1. Cr3Si-type Nb3Sb, -3.6% uniaxial strain along [001], other dimensions held: r2SCAN energy difference ΔE with respect to the unstrained lattice 26.66 meV/atom, σ (uniaxial, tension positive) -13.50 GPa
2. fluorite-type mercury difluoride, -2.4% uniaxial strain along [111], other dimensions held: MACE-MPA-0 (machine-learned potential) energy difference ΔE with respect to the unstrained lattice 3.007 meV/atom, σ (uniaxial, tension positive) -2.734 GPa
3. rock-salt YSe (Fm-3m), +2% biaxial strain in the (001) plane, other dimensions held: PET-MAD-S 1.6 (machine-learned potential) energy difference ΔE with respect to the unstrained lattice 11.94 meV/atom, mean in-plane stress (negative in compression) 3.881 GPa
4. ordered Mg0.75Zn0.25O (Pm-3m), -1% biaxial strain in the (001) plane: PBE energy difference ΔE with respect to the unstrained lattice 1.907 meV/atom, mean in-plane stress (negative in compression) -2.991 GPa
5. ordered Sn0.25Si0.75 (P3m1), +2% biaxial strain in the (0001) plane, other dimensions held: PBE energy difference ΔE with respect to the unstrained lattice 9.459 meV/atom, mean in-plane stress (negative in compression) 3.072 GPa
6. zinc-blende carborundum, -2% uniaxial strain along [001]: PET-OMAD-S (machine-learned potential) energy difference ΔE with respect to the unstrained lattice 3.745 meV/atom, σ (uniaxial, tension positive) -5.715 GPa
7. chalcopyrite NaPN2, +3% biaxial strain in the (001) plane: PBEsol energy difference ΔE with respect to the unstrained lattice 12.27 meV/atom, mean in-plane stress (negative in compression) 6.031 GPa
8. titanium diantimonide (I4/mcm), +1.5% biaxial strain in the (001) plane, other dimensions held: PBEsol energy difference ΔE with respect to the unstrained lattice 7.102 meV/atom, mean in-plane stress (negative in compression) 3.443 GPa
9. LaAuGe (lanthanum gold germanide) (P6_3mc), +1.5% biaxial strain in the (0001) plane, other dimensions held: r2SCAN energy difference ΔE with respect to the unstrained lattice 7.497 meV/atom, mean in-plane stress (negative in compression) 3.292 GPa
10. β-cristobalite SiO2 (I-42d), -1.5% biaxial strain in the (110) plane: r2SCAN energy difference ΔE with respect to the unstrained lattice 2.463 meV/atom, mean in-plane stress (negative in compression) -1.371 GPa
11. zinc-blende aluminium arsenide, -2.25% biaxial strain in the (001) plane, other dimensions held: PBEsol energy difference ΔE with respect to the unstrained lattice 12.36 meV/atom, mean in-plane stress (negative in compression) -4.016 GPa
12. 2H-Si0.5Ge0.5, +3.6% biaxial strain in the (0001) plane: SevenNet-l3i5 (machine-learned potential) energy difference ΔE with respect to the unstrained lattice 24.84 meV/atom, mean in-plane stress (negative in compression) 4.684 GPa
13. zinc-blende beryllium telluride, -2% uniaxial strain along [111]: GFN1-xTB (tight binding) energy difference ΔE with respect to the unstrained lattice 4.734 meV/atom, σ (uniaxial, tension positive) -3.517 GPa
14. 2H-stannic sulfide (P-3m1), +1.6% biaxial strain in the (0001) plane, other dimensions held: MACE-MPA-0+D3(BJ) (machine-learned potential) energy difference ΔE with respect to the unstrained lattice 6.420 meV/atom, mean in-plane stress (negative in compression) 2.761 GPa
15. BeZnSeTe (R3m), -2% biaxial strain in the (0001) plane: PET-MAD-S 1.6 (machine-learned potential) energy difference ΔE with respect to the unstrained lattice 7.561 meV/atom, mean in-plane stress (negative in compression) -2.792 GPa